Computed values

Task: estimate the DFT-r2SCAN result for Cs2HfClBr5 (I4mm) (remark: doubtful).
Answer: hole mass (harmonic mean over directions) 1.346 m_e